Computed values

rev-vdW-DF2 gives the reaction CH3CH2I* → C2H5* + I* on Ru(0001) precovered with 1.3 dmpd per nm² (1.59 nm² cell, dmpd: 2,4-dimethylpentadienyl) (remark: this method missed its lab check on clean surfaces' barriers; any barrier to entering the layer is left out; further bonds break past the saddle) an ETS relative to the gas-phase reactant of -1.10 eV.

rev-vdW-DF2 predicts that the elementary step CH3CH2OH* → CH3CH2O* + H* on the Rh(111) surface precovered by 2.5 Me-amd nm⁻² (1.57 nm² cell, Me-amd: N,N'-dimethylacetamidinate) (remark: this method missed its lab check on clean surfaces' barriers; any barrier to entering the layer is left out) has an ETS relative to the gas-phase reactant of -0.09 eV.

rev-vdW-DF2 predicts that HCHO* → CH2* + O* on Cp-precovered Mo(110) (2.3 Cp/nm²) (1.75 nm² cell) (remark: this method missed its lab check on clean surfaces' barriers; any barrier to entering the layer is left out) has an ETS relative to the gas-phase reactant of -1.92 eV.

RPBE//rev-vdW-DF2 gives the reaction Ir(C2H4)2(Cp)* → Ir(C2H4)(Cp)* + C2H4* on Ir(211) precovered with 7.7 CO per nm² (1.82 nm² cell) (remark: any barrier to entering the layer is left out) an ETS relative to the gas-phase reactant of 2.01 eV.